With r2SCAN+rVV10, we obtain for LuSBr (Pmmn) an energy of exfoliation of 13.4 meV/Å^2, an exfoliation energy E_exf of 46 meV/atom, an ionisation energy I of the free-standing layer of 7.07 eV, a monolayer electron affinity χ of 3.75 eV and a monolayer thickness t (top to bottom atomic plane) of 6.05 Å. With r2SCAN+rVV10 with HSE06 band edges, we obtain for Vac_Rb in rock-salt rubidium hydride (in equilibrium with the phases into which the crystal would decompose) (remark: further charges may be stable) a formation energy for E_F in the middle of the band gap of 1.96 eV. Calculations on the (001) facet of CaLa2PtO6 (P2_1/c) (top layer a half layer of La, then O, from the bulk band edges) with hybrid DFT (HSE06) yield a CBM depth below vacuum of 0.1 eV. Calculations on the (20-1) facet of La3Nb8O24 (C2/m) (top layer a half layer of La2O2, then 2 O) with DFT (r2SCAN) yield a work function φ of 3.3 eV.